crystal  space group  case  method  calculated minimum vertical band gap [eV]
Sc₂Se₂Te  Immm  (100) face, 5.9-Å-thick slab  HSEsol  0.894